zincblende gallium monoarsenide, Ga-site Sb, neutral
functional: hybrid DFT (HSE06)
remark: rough, as its electronic state depends on the k-points; the force constants are rough
k_stretch(Sb–As) for the 4 nearest As atoms: 5.0 eV/Å²